DFT results

formula & space group & functional & calculated E$_{g}$ (direct) [eV] \\
\hline
rhombohedral ZnGeS3 & R-3 & GW (G₀W₀@r2SCAN) & 2.271 \\